{"formula": "AlTa", "sg": "P4/mmm", "xc": "r2SCAN", "near-Fermi-level density of states (DOS, window half-width ≈ 0.2 eV) [states/eV per atom]": 0.365, "mean carrier speed at the Fermi energy [10⁵ m/s]": 6.551, "orientationally averaged unscreened plasma frequency [eV]": 5.631, "in-plane Drude plasma frequency [eV]": 5.000, "unscreened plasma frequency along c [eV]": 6.718, "orientation-averaged ρλ product [10⁻¹⁶ Ω m²]": 12.09}